Q: What does PBE give for a neutral Si vacancy in Y2AlSi2 (C2/m) (35-atom cell)?
A: The density of states within about 0.4 eV of the Fermi level is 0.458 states/eV per atom.

Q: What does PBEsol give for a (100) slab of NaZnSb (sodium zinc antimonide) (about 11 Å thick, with indium in place of the outermost sodium)?
A: The work function is 4.35 eV.

Task: estimate the PBEsol+SOC result for Ni substituting for Ru (next to 1 Pt and 11 Ru) in Ru5Pt (Pmmn) (10% Ni).
Answer: density of states within about 0.4 eV of the Fermi level 1.070 states/eV per atom

Task: estimate the PBEsol result for a (10-10)-oriented surface of InN (indium nitride) (film thickness 15.3 Å).
Answer: ionization energy 5.19 eV

Q: What does PBE give for a PdSSe(010) slab (P2$_{1}$2$_{1}$2$_{1}$) (film thickness 11.5 Å)?
A: The work function is 4.57 eV.

Task: estimate the PBEsol+D3(BJ) result for an ordered In$_{0.6}$Al$_{0.4}$P$_{0.6}$As$_{0.4}$(11-20) slab (R3m) (film thickness 8.2 Å) (remark: doubtful: it includes the strain energy of another functional's geometry).
Answer: surface energy 0.88 J/m²

Task: estimate the GFN1-xTB (tight binding) result for ordered Si$_{0.5}$Ge$_{0.375}$Sn$_{0.125}$ (P3m1).
Answer: density of states within about 0.4 eV of the Fermi level 0.098 states/eV per atom

Task: estimate the PBE result for BiSc$_{3}$Se$_{2}$Te$_{4}$ (Pm).
Answer: density 5.323 g/cm³, mean distance to the nearest neighbour 2.800 Å, lattice constant a 7.189 Å, lattice constant b 4.142 Å, lattice constant c 10.84 Å and β of the conventional cell 101.8 °

Q: What does PBE0@PBE give for a sheet of WSeTe (remark: doubtful)?
A: The electron affinity is 3.17 eV.

Task: estimate the vdW-DF-C09 result for a C$_{4}$MoSi$_{3}$(11-20) slab (P3m1) (film thickness 7.8 Å).
Answer: density of states within about 0.2 eV of the Fermi level 0.273 states/eV per atom

Q: What does PBE+D3(BJ) give for an ultrathin sheet of ordered WS$_{1.5}$Se$_{0.5}$ (C2/m) (1L) (remark: doubtful)?
A: The ionization energy is 5.28 eV.

Task: estimate the PBE result for a neutral Cd vacancy (V$_\text{Cd}$) (site 4 of 5) in MgCd$_{5}$Se$_{6}$ (magnesium cadmium selenide) (P3m1) (48-site supercell).
Answer: calculated widest gap near the Fermi level 0.845 eV and calculated gap between filled and empty levels 0.000 eV

Q: What does B3LYP give for YAlO$_{3}$ (yttrium aluminum oxide) (R-3c)?
A: The calculated widest gap near the Fermi level is 7.168 eV and the calculated gap between filled and empty levels is 7.168 eV.

In the lab, Si (diamond cubic, Fd-3m) shows a density of 2.34 g/cm³ (293 K).
Task: estimate the LDA result for bct Si (I4/mmm).
Answer: lattice constant a 6.618 Å, lattice constant c 3.823 Å, density 2.228 g/cm³, mean distance to the nearest neighbour 2.330 Å and mean distance from Si to its 4 nearest neighbours 2.348 Å

Task: estimate the PBEsol result for W3Mo (P21/m).
Answer: density of states within about 0.2 eV of the Fermi level 0.492 states/eV per atom

Task: estimate the MACE-MPA-0+D3(BJ) (machine-learned potential) result for the (10-11) surface of hexagonal Na3Sb (P63/mmc) (8.3 Å film).
Answer: surface energy 0.55 J/m²